Simulation summary

crystal	space group	method	lowest optical-branch frequency at the BZ center (negative for an imaginary mode) [1/cm]
AlB$_{5}$As$_{6}$	P-6m2, no. 187	PBE+D3(BJ)	-326.3